Simulation summary

Zn7Rh(O2)8 in P-1
functional: r²SCAN
E_f: -0.79 eV atom⁻¹

rhombohedral elemental bismuth
functional: r²SCAN
E_f: 0.00 eV atom⁻¹

Hf2MnAl3 in R-3m
functional: r²SCAN
E_f: -0.48 eV atom⁻¹

W2AlB2 in P4/mbm
functional: r²SCAN
E_f: -0.34 eV atom⁻¹